## FeKTe2O6 (space group P63mc, hexagonal)
PBE+U results
net moment: 0.50 μB per atom